Computed values

Q: What does rev-vdW-DF2 give for Hf(cyclo[CCHCHCHCH])CpCl adsorbed on Hf/N-terminated HfN(100)?
A: The closest Hf(ads)–N(surf) contact is 2.24 Å, the shortest Hf-Hf bond length at the adsorbate/surface interface is 3.04 Å, the closest C(ads)–Hf(surf) contact is 2.34 Å, the closest Cl(ads)–Hf(surf) contact is 2.62 Å, the max. Hf-C bond length (adsorbate) is 2.52 Å and the length of the longest C-C bond within the adsorbed species is 1.46 Å.